Compound; Symmetry; Functional; Lowest optical phonon frequency at Γ (imaginary shown as negative) [1/cm]
MgTl₂Te₄ (magnesium thallium telluride); R3̄m; BEEF-vdW; 16.17